Formula  Symmetry  Case  Method  Result
ordered Hf0.5Zr0.5SiO4  I-4m2  -  PBEsol  lattice constant a 6.601 Å; lattice constant c 5.974 Å
A15 triniobium aluminide  Pm-3n  molybdenum substitutional on niobium, 1/24 substitution  PBEsol  lattice constant a 5.131 Å; mean distance from the doped site to its 14 nearest neighbours 2.962 Å; change in volume per atom -0.520 %